First-principles data

When Ca2Pd4InAs3 (P-4m2, No. 115) is calculated with r2SCAN, the interband ε2 (3 eV) is 6.4 and the interband ε2 (5 eV) is 6.3. We ran r2SCAN+rVV10 on C8H5NO2 (P-1, No. 2) and found that its energy above hull is 336 meV/atom, its cohesive energy is 5.36 eV/atom and its density is 1.55 g/cm³.